Calculated properties

* CaGa$_{2}$B$_{2}$O$_{7}$ (space group R32, no. 155), P = 2 GPa: r2SCAN cell parameter a 4.823 angstrom, unit-cell edge length c 24.10 angstrom, ρ 3.213 g/cm3, average nearest-neighbor distance 1.542 angstrom, mean bond length between the Ga site and its 4 nearest neighbours 1.825 angstrom
* InAlS$_{3}$ (space group Cmc2$_{1}$, no. 36): r2SCAN+D3(BJ) cell parameter a 3.760 angstrom, b-axis lattice constant 19.25 angstrom, unit-cell edge length c 6.133 angstrom, ρ 3.562 g/cm3, average nearest-neighbor distance 2.309 angstrom